Calculated properties

[PBEsol+D3(BJ)] CdSnF6 [R-3], +4.5% biaxial strain in the (0001) plane, other dimensions held: calculated minimum vertical band gap = 3.608 eV
[PBE+D3(BJ)] HfZrSnS6 [P3m1, trigonal]: calculated minimum vertical band gap = 1.504 eV
[HSE06] TiHfS2Se2 [P3m1, trigonal] (remark: doubtful: the step to a band edge, which was taken from another method's bands, may not hold here): calculated minimum vertical band gap = 0.815 eV
[HSE06@PBE] AlB7N8 [Cm, monoclinic], at 1 GPa: calculated minimum vertical band gap = 3.671 eV